First-principles data

Q: What does RPBE on r²SCAN geometries give for the niobium interstitial in Ti<sub>5</sub>Si<sub>3</sub> in P6<sub>3</sub>/mcm (remark: not checked against measurements; it pushes an atom of Ti off its site)?
A: The dissolution energy of Nb, referenced to bulk Nb is 2.79 eV.

Q: What does DFT-r2SCAN give for substitutional platinum on the tantalum site in TaN in P-62m (energetically preferred site among the inequivalent ones) (remark: not checked against measurements; may not be converged with the cell's size)?
A: The solution energy of Pt relative to bulk Pt and bulk Ta is 4.27 eV.